With r²SCAN+rVV10, we obtain for the reaction Zn* + CH3CN(g) → Zn(CH3CN)* at a top Zn atom (originally bonded to 5 F) on ZnF$_2$ (110) (1.65 nm² surface cell) (remark: not checked against measurements) a reaction energy of the ligand's uptake of -1.35 eV.